Calculated properties

1. amorphous Ga-Zn oxide (Ga:Zn = 2:1), O atom (neighbours Ga at 1.90 Å (which has 5 O), Zn at 1.90 Å (4 O), Zn at 1.95 Å (4 O)), defect-free, quenched sample 2, 1 eV broadening, energy scale calibrated to ZnO's measured peak: r²SCAN with a full core hole (remark: such values missed their lab check; a learned potential made the glass) photon energy at which the O K-edge absorption cross section first reaches 0.25 Mb 532.00 eV, center of gravity of the O K-edge absorption from 528 to 548 eV 538.54 eV, position of the 1st of 3 absorption peaks at the O K edge 535.2 eV, position of the 2nd of 3 oxygen K-edge absorption peaks 538.7 eV, O K-edge XAS peak energy E_peak (3rd of 3) 545.0 eV
2. amorphous Ga-Zn oxide (Ga:Zn = 1:5), O atom (bonded to 2 Ga and 1 Zn; 2.95 Å from the defect) at an O vacancy with one H 2.1 Å away (charge -1; as H on metal; the missing O was bonded to 1 Ga and 2 Zn; the metals nearest to the vacant site are Ga at 1.4 Å, Zn at 1.7 Å, Zn at 1.7 Å, Zn at 2.9 Å and Ga at 3.2 Å): DFT-r2SCAN (remark: not checked against measurements; a learned potential made the glass; metals trap two of the electrons, and in HSE06 such forms are almost never as stable as charge +1; without the cell's charged background, about 0.2 eV higher per unit of positive charge; with the core hole its sign may differ) initial-state O 1s core-level binding energy shift relative to the O average in the defect-free film 0.04 eV, initial-state contribution to the O 1s binding energy shift, referenced to the same atom with no defect present -0.19 eV
3. gas-phase reaction PtBr3 → PtBr2 + Br: a collision-limit estimate on CCSD(T)//PBE0-D3(BJ) (remark: not checked against measurements; spin-orbit coupling is treated only roughly; the program warned about an electronic state) log10 of the upper limit to the high-pressure-limit rate constant (s⁻¹) at 200 °C -1.4, log10 of the upper limit to the high-pressure-limit rate constant (s⁻¹) at 300 °C 1.5, log10 of the upper limit to the high-pressure-limit rate constant (s⁻¹) at 400 °C 3.5
4. aqueous Si-N bond scission in Si(NHSiH3)2(NH2)-NH2 (a cluster representing silicon nitride) by H3PO4 in the presence of H3O⁺, 3 additional explicit water molecules, 1 M preassociated etchant, associative pathway: ωB97M-V/C-PCM//B3LYP-D4 (remark: this method missed its lab check; ωB97M-V's Si-N barriers are far below those from measured etch rates) maximum Gibbs energy rise from the reactants or any minimum to a later transition state at 25 °C 20.6 kJ/mol, log10 of the Eyring rate constant per bond (s⁻¹) at 25 °C and 1 M preassociated etchant 9.2
5. Ga7AlAs8 [F-43m, #216], Sr incorporated on the Al sublattice (Sr_Al), chemically ordered alloy: DFT-r2SCAN QTAIM charge of the Sr atom with the defect in the 0 charge state 1.39 e, QTAIM charge of the Sr atom with the defect in the -1 charge state 1.40 e
6. HfZrO4 (HZO) [Pc, #7], W–Sr defect pair (W_Hf–Sr_Hf), polar orthorhombic phase, Hf and Zr in alternate (001) planes, charge +1, spin 1/2, about C1 symmetry, nucleus: O with 1 O at 2.08 Å, 2 Zr at 2.20 to 2.33 Å and 2 Hf at 2.21 to 2.24 Å, 2.08 Å from the atom with the most spin: DD-PBE0 on HSE06 geometries (remark: this charge is never the stable one) isotropic ¹⁷O HFCC -69.5 MHz, ¹⁷O dipolar hyperfine coupling T (A∥ = a_iso + 2T) -58.8 MHz, ¹⁷O C_Q -5.40 MHz, site spin magnetisation (Voronoi-cell integration) 0.357 electrons
7. β-gallium oxide [C2/m, #12], Zn–Sn defect pair (Zn_Ga–Sn_Ga), charge +1, spin 1/2, on the Ga site with 4 O at a mean 1.84 Å and the Ga site with 6 O at a mean 2.00 Å, about Cs symmetry, nucleus: O with 1 Zn at 2.02 Å and 2 Ga at 2.05 Å, with the most spin: PBEsol on HSE06 geometries isotropic ¹⁷O HFCC -22.9 MHz, ¹⁷O dipolar hyperfine coupling T (A∥ = a_iso + 2T) -81.3 MHz, ¹⁷O C_Q -7.14 MHz, site spin magnetisation (Voronoi-cell integration) 0.561 electrons
8. tetragonal (P42/nmc) Hf0.5Zr0.5O2:Ba with Ba at a cation-site fraction of 6.25% and compensating V_O at an O-site fraction of 3.12%, in-plane cell vectors of the polar phase's (111) plane scaled by 0% biaxial strain, own orientation of lowest energy, one special quasi-random Hf15Zr15Ba2O62 cell: HSE06 on r²SCAN+rVV10 geometries (remark: not checked against measurements; the tetragonal cell is distorted, and is tetragonal only on average) highest occupied level relative to that of the polar Pca2_1 film, aligned at the anions -0.11 eV, ΔE_C relative to the polar Pca21 film (aligned at the anions) 0.11 eV
9. Si–N bond cleavage in SiF3-NHBH2 (a cluster model of SiBN) by H3PO4 in aqueous solution, 1 M etchant, 3 more waters treated explicitly, associative channel: ωB97M-V/C-PCM//B3LYP-D4 (remark: this method missed its lab check; ωB97M-V's Si-N barriers are far below those from measured etch rates) maximum Gibbs energy rise from the reactants or any minimum to a later transition state at 25 °C 71.3 kJ/mol, lg(k/s⁻¹) per bond from Eyring theory at 25 °C and c(etchant) = 1 mol/L 0.3
10. amorphous multicomponent oxide with In, Ga and Zn cations in a mole ratio of 3:2:1, O atom (bonded to 2 In and 1 Ga; 2.70 Å from the defect) at interstitial H (charge -1; as a hydroxyl; nearest metals In at 2.5 Å, In at 2.6 Å, Ga at 2.6 Å, In at 2.6 Å and In at 2.8 Å): DFT-r2SCAN (remark: such values missed their lab check; a learned potential made the glass; it may ionize in a larger cell; metals trap two of the electrons, and in HSE06 such forms are almost never as stable as charge +1) electric quadrupole coupling constant C_Q of the O-17 nucleus 3.41 MHz, asymmetry η_Q of the quadrupole coupling tensor 0.79
11. reaction Rh(acac)(cod)* → Rh(cod)* + acac* on Rh(111) precovered with 10.2 Si per nm², 1.57 nm² cell, acac: acetylacetonate, cod: 1,5-cyclooctadiene: RPBE//rev-vdW-DF2 (remark: only an estimate, as no saddle converged) TS energy vs. gas-phase reactant -1.09 eV
12. clean (100) surface of TiN, reaction SiH3(NiPr2) → SiH3* + NiPr2* (dissociative adsorption), surface cell area 1.16 nm²: RPBE//r²SCAN+rVV10 (remark: not checked against measurements) best-site reaction energy, separated reactants to product (best of the sites found) 0.62 eV
13. Ti(0001) (clean surface), surface Ti atom (bonded to 9 Ti, and to Cl and Hf of the adsorbate; 0.1 Å above the adsorbate-free surface's top heavy atom; one of 4 alike) beside reacted HfCl4 (split into Cl2Hf (on Ti) and 2 × Cl (on Ti)), areal coverage of 0.84 per square nanometer: RPBE ΔSCF on r²SCAN+rVV10 geometries (remark: its lab check passed, but had no case like this; other products may be lower) Ti 2p3/2 BE (vs. E_F, one-point calibration to experiment) 453.73 eV, E_B(Ti 2p3/2) − E_B(substrate Ti 2p3/2) 0.00 eV
14. Ir(111) (clean), band of the antisymmetric C-H stretch of CH2 bonded to C and Zn (mixed with the antisymmetric C-H stretch of CH3 bonded to C; one mode per cell) at the reacting site after the step ZnEt2 → ZnEt* + Et*, 1.0 nm² supercell: DFT-PBEsol (remark: such values missed their lab check in r2SCAN+rVV10; the product may have lower forms) harmonic vibrational frequency 3023 cm-1
15. gaseous ZnH(OiPr), name: hydrido(isopropoxo)zinc: binary-encounter-Bethe (BEB) theory on G0W0 levels//ωB97X-D3(BJ) (remark: this method missed its lab check) maximum total ionisation cross section by electron impact 13.7 Å²
16. one rhenium atom on free-standing monolayer 1H-MoSe2 with a vacancy of one molybdenum and three of its selenium neighbours (cut from the upper face): r²SCAN+rVV10 (remark: this method missed its lab check) binding energy at the most stable site, relative to the free atom (positive = bound) 7.58 eV, energy at the most stable site relative to bulk Re 0.38 eV, energy change from an adatom on the pristine sheet to the most stable site -6.26 eV
17. alpha-alumina [R-3c, #167], Ni incorporated on the Al sublattice (Ni_Al), μ_tot(q = 0) = 1 μB, μ_tot(q = -1) = 2 μB: HISS (remark: from an extrapolated curve; such barriers missed their lab check, and real ones can be far lower) classical hole capture barrier at charge -1 from the configuration coordinate diagram 0.25 eV
18. Si(110), with one H on each top Si atom, then modified (added HF: 1.6 per nm²), recoil ejection of F from the surface, kick along the outward normal to the F atom, which has 1 F-Si bond to the surface and is outermost, 1.25 nm² cell at 0 K, one trajectory after a recoil of 5.33 eV, the departing fragment being the kicked atoms with any ligands that hung on them, less any that have broken away: r²SCAN molecular dynamics (remark: may be off, as the trajectory didn't conserve energy well) kinetic energy associated with the fragment's normal velocity at 7.59 fs 4.16 eV, kinetic energy associated with the fragment's normal velocity at 16.38 fs 2.26 eV, kinetic energy associated with the fragment's normal velocity at 31.38 fs 0.27 eV, kinetic energy associated with the fragment's normal velocity at 62.88 fs 1.04 eV, kinetic energy associated with the fragment's normal velocity at 109.38 fs 0.82 eV, kinetic energy associated with the fragment's normal velocity at 158.88 fs 0.12 eV
19. atomic Si adsorbed on Si-terminated Mo3Si(110) precovered with 11.8 O per nm², 1.35 nm² surface supercell: rev-vdW-DF2 (remark: this method missed its lab check on clean surfaces; the surface itself rearranges; the layer rearranges into a higher form than its reference, and a lower one may exist; the layer has a lower arrangement that the search missed) formation energy referenced to gas-phase SiH4 and H2 0.05 eV, change in adsorption energy relative to the clean surface (positive = weaker binding) 0.63 eV
20. amorphous InGaZnO4 (cooled at 3 K/ps), In atom (bonded to 5 O; 2.60 Å from the defect) at an O vacancy holding one H (charge -1; as H on metal; the missing O was bonded to 1 In, 1 Ga and 1 Zn; nearest metals Ga at 1.6 Å, In at 1.9 Å, Zn at 1.9 Å, Ga at 3.2 Å and In at 3.5 Å): HSE06 on r²SCAN geometries (remark: such values missed their lab check, which had only other elements; a learned potential made the glass; metals trap two of the electrons, and in HSE06 such forms are almost never as stable as charge +1; includes a lasting rearrangement of the glass) ¹¹⁵In quadrupolar coupling constant C_Q 115 MHz
21. the aqueous cleavage of the Sn-N bond of Sn(OH)3-NHSn(OH)3 (a cluster model of the oxidised surface of a nitride of Sn) by OH⁻, 3 further explicit waters, etchant at 1 mol/L, hydrolysis: ωB97M-V/C-PCM//B3LYP-D4 (remark: this method missed its lab check; the change with temperature is unreliable; the metal has fewer neighbors than in many solids, so may react far more easily than its film; the metal may hold too few waters; ωB97M-V's barriers on metals are below measured ones; forms with a further bridge, which can be much lower, were left out) lg(k/s⁻¹) per bond from Eyring theory at 80 °C and c(etchant) = 1 mol/L 3.9
22. BAs (boron arsenide) [F-43m, #216], (100) equi-biaxial tensile straining with free Poisson relaxation perpendicular to the plane: DFT-PBEsol mean in-plane Cauchy stress at a biaxial strain of 12% 23.5 GPa, mean in-plane Cauchy stress at a biaxial strain of 14% 25.3 GPa, mean in-plane Cauchy stress at a biaxial strain of 16% 26.7 GPa, mean in-plane Cauchy stress at a biaxial strain of 18% 27.7 GPa, mean in-plane Cauchy stress at a biaxial strain of 20% 28.3 GPa, mean in-plane Cauchy stress at a biaxial strain of 22% 28.5 GPa
23. a-In2O3, O atom (bonded to 4 In; 3.36 Å from the defect) (the higher in coupling of 2 such) at an O vacancy with one H 2.1 Å away (charge -1; as H on metal; the missing O was bonded to 3 In; the metals nearest to the vacant site are In at 1.6 Å, In at 1.8 Å, In at 2.1 Å, In at 3.6 Å and In at 3.8 Å): DFT-r2SCAN (remark: such values missed their lab check; a learned potential made the glass; it may ionize in a larger cell; metals trap two of the electrons, and in HSE06 such forms are almost never as stable as charge +1) electric quadrupole coupling constant C_Q of the O-17 nucleus -0.91 MHz, asymmetry η_Q of the quadrupole coupling tensor 0.83
24. a regular Zn-O bond near the interface of amorphous Al2O3 on ZnO(11-20), 0.1 Å into the ZnO from interface 1, total charge 0, reaction: Zn-O + H2 → Zn-H + H-O: HISS (remark: one path at one site in one model; not checked against measurements) energy of the transition state with respect to the neutral site plus free H2 2.54 eV, FS energy referenced to the separated reactants, neutral site and gas-phase H2 2.15 eV
25. 4H-silicon carbide, H–Cl defect pair (H_i–Cl_C), at a hexagonal (h) C lattice site, total spin moment 1 μB in the +1 charge state and 0 μB in the 0 charge state, a metastable rather than ground state in the +1 charge state: HISS (remark: such values missed their lab check) 0 K emission peak width (FWHM) for capture of a VBM hole by the 0 charge state 0.51 eV
26. (Al, H)-codoped Pbcn Hf0.5Zr0.5O2 with 6.25% of the cations replaced by Al and 3.12% of the anions by H, 0 GPa, Hf15Zr15Al2O62H2 quasirandom supercell, single configuration: r²SCAN+rVV10 effective coordination number of Al 5.2, mean bond distance of Al to its bonded neighbours 1.899 angstrom, effective coordination number of Hf 5.8, mean bond distance of Hf to its bonded neighbours 2.076 angstrom, effective coordination number of Zr 5.7, mean bond distance of Zr to its bonded neighbours 2.094 angstrom
27. NiSi (nickel monosilicide) [Pnma, #62], random substitution of nickel by rhodium, 24% of Ni sites, equivalent to 12.0 per 100 total lattice sites, no thermal vibrations, isotropic average: PBEsol + Kubo-Greenwood (remark: a cell changed shape, which a film might not allow) residual electrical resistivity 43.3 μΩ cm, residual resistivity per unit defect concentration 3.6 μΩ cm per % of sites
28. Cd-substituted perovskite CaTiO3 (1 Cd on Ca sites per 8 formula units), unstressed, space group Pm: r²SCAN+rVV10 (remark: not checked against measurements) greatest distance of any O atom from its ideal site 0.49 angstrom
29. bare β-Si3N4(0001), adsorbed product of the step WF5* → WF4* + F* (earlier: WF6 dissociates at its bond to F), coverage 0.67 per nm²: r²SCAN on r²SCAN+rVV10 geometries (remark: the surface is metastable, as it has a lower form; the product may have lower forms) adsorbate-induced VL shift vs. the surface before adsorption 0.72 eV
30. amorphous In-Ga oxide (In:Ga = 2:1), hydroxyl's O at interstitial H (charge +1): LAK with a full core hole on r²SCAN geometries (remark: such values missed their lab check; a learned potential made the glass; some sites include a lasting rearrangement of the glass) O K-edge NEXAFS onset shift from the defect-free reference at the same atom, averaged over 11 sites with 3 In nearest neighbors 2.13 eV, mean change in the oxygen K-edge X-ray absorption onset energy of the same atom on introducing the defect (3 sites coordinated to 1 In and 1 Ga) 1.74 eV, mean change in the oxygen K-edge X-ray absorption onset energy of the same atom on introducing the defect (7 sites coordinated to 1 In and 2 Ga) 1.82 eV, mean O K-edge XAS centroid shift over 33 sites, relative to the same atom in the defect-free structure 0.93 eV, first-moment (centroid) shift ΔE of the O K-edge absorption versus the same atom in the defect-free host, lowest of 33 sites 0.30 eV, maximum signed shift among 33 sites of the O K-edge NEXAFS centroid from that of the same atom in the defect-free cell 1.47 eV
31. Si₂Ge≡Ge• centre near the SiO2/relaxed Si0.25Ge0.75(001) interface, 0.9 Å into the Si0.25Ge0.75 from interface 1, total charge 0, reaction: Ge-H + H2O → Ge-OH + H2: HISS + transition-state theory with a kT/h prefactor (remark: one path at one site in one model; the reactants have a lower arrangement; not checked against measurements) log10(k_f/s⁻¹) with zero-point energy correction at 125 °C -13.0, log10(k_f/s⁻¹) with zero-point energy correction at 400 °C -2.2
32. rutile germanium dioxide, Hg incorporated on the Ge sublattice (Hg_Ge), global-minimum configuration found for each charge state: DD-r²SCAN (remark: the supercell may bias an open shell's anisotropy; not checked against measurements) lowest diagonal component of the elastic dipole tensor in its principal axes, for charge state -1 and a Fermi level at the valence band edge (positive if it swells the crystal) 17.7 eV, middle principal elastic dipole moment at charge -1, Fermi level at VBM (sign convention: positive expands the crystal) 29.0 eV, maximum principal elastic dipole, charge -1, E_F − E_VBM = 0 (positive for expansion) 35.7 eV